Hg₃MgGe₂Se₈ (C2, no. 5), +0.8% biaxial strain in the (001) plane by PBEsol+D3(BJ) -> electron effective mass m* 0.06 m_0
MoSnSe₄ (P3m1, no. 156) by DFT (PBEsol) (remark: doubtful: it includes the strain energy of another functional's geometry) -> E_form -0.30 eV atom⁻¹
NbFePb₂O₆ (P4/mmm, no. 123) by DFT (PBEsol) -> average volume per atom 12.5 A^3/atom
Cd₂SeS (P-4m2, no. 115) by DFT (PBE) -> average volume per atom 27.7 A^3/atom
SnSiGe₂ (Pmm2, no. 25) by DFT (PBEsol) -> lattice parameter a 4.102 Å, lattice constant b 4.132 Å, cell parameter along the c axis 5.851 Å, density ρ 4.890 g/cc, mean nearest-neighbour (NN) spacing 2.487 Å
GeSe₂ (Pa-3, no. 205) by rev-vdW-DF2 (remark: doubtful) -> mean density of states in a window of roughly ±0.4 eV centred on E_F 0.195 states/eV per atom
Mo₅WN₆ (C2/m, no. 12), -1% uniaxial strain along [010] by DFT (PBEsol) -> lattice parameter a 14.76 Å, lattice constant b 2.799 Å, cell parameter along the c axis 5.670 Å, density ρ 10.60 g/cc, mean nearest-neighbour (NN) spacing 2.151 Å, minimum distance from W to its nearest neighbors 2.146 Å
AlIn₆P₇ (I-4m2, no. 119) by DFT (LDA) -> lattice parameter a 4.087 Å, cell parameter along the c axis 40.36 Å, density ρ 4.595 g/cc, mean nearest-neighbour (NN) spacing 2.491 Å, minimum distance from Al to its nearest neighbors 2.392 Å, longest Al–neighbour distance in the first coordination sphere 2.392 Å